Computed values

Formula & Case & Functional & Remark & Core-level In 3d binding-energy shift (relative to its element's mean in the defect-free film) [eV] \\
\hline
amorphous InGaZnO4 & In atom (with a share of the trapped electrons; neighbours O at 2.13, 2.16, 2.16 and 2.37 Å; nearest metal Zn at 2.58 Å; 4.56 Å from the defect) at interstitial H (charge -1; as a hydroxyl; nearest metals Ga at 2.5 Å, Ga at 2.5 Å, Zn at 2.6 Å, Zn at 3.0 Å and In at 3.3 Å) & r2SCAN ΔSCF & not checked against measurements; a learned potential made the glass; it may ionize in a larger cell; metals trap two of the electrons, and in HSE06 such forms are almost never as stable as charge +1; includes a lasting rearrangement of the glass; without the cell's charged background, about 0.2 eV higher per unit of positive charge & -0.87 \\